Computed values

| Crystal | System | Functional | Remark | Standard free energy change ΔG° at 25 °C [kJ mol⁻¹] |
|---|---|---|---|---|
| the aqueous conversion of [Ni(C2H3O2)3(H2O)3]⁻ (octahedral, triplet, ligand bound by 3 carboxyl O) to [Ni(C2H3O2)3(H2O)]⁻ (octahedral, triplet, ligand bound by 5 carboxyl O) | balanced by liquid water; ligand, in any protonation state: acetate | r²SCAN-D4/SMD//B3LYP-D4 with no outer waters | not checked against measurements | -2.6 |